DFT results

Q: What does r²SCAN give for Ag<sub>3</sub>PdF<sub>6</sub> (Fmmm)?
A: The Curie-Weiss temperature θ<sub>CW</sub> is -10 K.

Q: What does r2SCAN+U give for Li<sub>4</sub>SnVO<sub>6</sub> (C2)?
A: The Curie-Weiss temperature θ<sub>CW</sub> is 11 K.

Task: estimate the r²SCAN result for Nb<sub>2</sub>Cr<sub>3</sub>Mn (R-3m).
Answer: Curie-Weiss temperature θ<sub>CW</sub> -411 K

Task: estimate the r²SCAN result for Na6CoSe4 (P63mc).
Answer: Curie-Weiss temperature θ<sub>CW</sub> -25 K

Task: estimate the r²SCAN result for Na<sub>3</sub>TcO<sub>4</sub> (P2/c).
Answer: Curie-Weiss temperature θ<sub>CW</sub> 88 K

Task: estimate the r2SCAN+U result for hexagonal perovskite RbNiCl<sub>3</sub>.
Answer: Curie-Weiss temperature θ<sub>CW</sub> -21 K
In experiments on it, the Curie-Weiss temperature is -101 K.

Q: What does r²SCAN give for Cr<sub>6</sub>AlSi (Pm-3) (remark: With all its spins parallel, the crystal lies 41 meV per spin above this order in r2SCAN, which is far less than in the model. So its spins don't follow the model, and none of these values can be relied on)?
A: The Curie-Weiss temperature θ<sub>CW</sub> is -3370 K.

Task: estimate the r2SCAN+U result for KV(HPO<sub>3</sub>)<sub>2</sub> (Cmc2<sub>1</sub>).
Answer: Curie-Weiss temperature θ<sub>CW</sub> -2.7 K

Task: estimate the r²SCAN result for Zr<sub>3</sub>MnAl<sub>3</sub>Ge<sub>2</sub> (P-62m).
Answer: Curie-Weiss temperature θ<sub>CW</sub> -607 K

Task: estimate the r²SCAN result for CoNiZn<sub>2</sub> (P4/mmm).
Answer: Curie-Weiss temperature θ<sub>CW</sub> -476 K

Task: estimate the r2SCAN+U result for Cu<sub>2</sub>FeScO<sub>4</sub> (P-3m1).
Answer: Curie-Weiss temperature θ<sub>CW</sub> -84 K

Q: What does r²SCAN give for TaVSb<sub>4</sub> (Cm) (remark: With all its spins parallel, the crystal lies 0.41 meV per spin above this order in r2SCAN, which is far less than in the model. So its spins don't follow the model, and none of these values can be relied on)?
A: The Curie-Weiss temperature θ<sub>CW</sub> is -108 K.

Task: estimate the r2SCAN+U+rVV10 result for Ni2Ge(BO3)2 (R-3).
Answer: Curie-Weiss temperature θ<sub>CW</sub> -35 K

Task: estimate the r2SCAN+U result for FrNiFeF<sub>6</sub> (Imma).
Answer: Curie-Weiss temperature θ<sub>CW</sub> -232 K

Task: estimate the r²SCAN result for Ba<sub>2</sub>CoRuO<sub>6</sub> (I4/mmm).
Answer: Curie-Weiss temperature θ<sub>CW</sub> -138 K

Q: What does r²SCAN give for Hf<sub>2</sub>ZrCo<sub>2</sub>Si<sub>3</sub> (Cmcm)?
A: The Curie-Weiss temperature θ<sub>CW</sub> is 189 K.

Task: estimate the r²SCAN result for PdTiTeO<sub>6</sub> (P-31c).
Answer: Curie-Weiss temperature θ<sub>CW</sub> -133 K

Q: What does r²SCAN give for TaFeCoZn (F-43m)?
A: The Curie-Weiss temperature θ<sub>CW</sub> is -516 K.

Task: estimate the r²SCAN result for LaFe<sub>2</sub>GeP (I4mm).
Answer: Curie-Weiss temperature θ<sub>CW</sub> -658 K

Task: estimate the r2SCAN+U+rVV10 result for CsTl<sub>2</sub>CuCl<sub>5</sub> (I422).
Answer: Curie-Weiss temperature θ<sub>CW</sub> -23 K

Q: What does r²SCAN give for RaNbF<sub>6</sub> (C2/m)?
A: The Curie-Weiss temperature θ<sub>CW</sub> is -0.25 K.

Task: estimate the r2SCAN+U result for FeV4O12 (P1).
Answer: Curie-Weiss temperature θ<sub>CW</sub> -1.8 K

Task: estimate the r²SCAN result for AgPdIrF<sub>6</sub> (P4<sub>2</sub>nm).
Answer: Curie-Weiss temperature θ<sub>CW</sub> -74 K

Task: estimate the r2SCAN+U result for Fe<sub>3</sub>O<sub>2</sub>F<sub>4</sub> (Cmmm).
Answer: Curie-Weiss temperature θ<sub>CW</sub> -626 K